First-principles data

bilayer of α-In2Se3-type Al2Te3 (fourfold side down) on α-In2Se3-type Al2Te3 (fourfold side up) in AcBbA AcCbA stacking, sites lettered from the bottom, anions in capitals / optB86b-vdW (remark: not checked against measurements; sensitive to the choice of valence shells) / energy relative to AcBbA BaAcB stacking 86.28 meV per unit cell / interlayer spacing between the facing atomic planes 4.225 Å
bilayer of α-In2Se3-type Al2Se3 (fourfold side down) on α-In2Se3-type Al2Se3 (fourfold side up) in AcBbA CbBaC stacking, sites lettered from the bottom, anions in capitals / optB86b-vdW (remark: not checked against measurements; sensitive to the choice of valence shells) / energy relative to AcBbA BaAcB stacking -3.87 meV per unit cell / interlayer spacing between the facing atomic planes 3.267 Å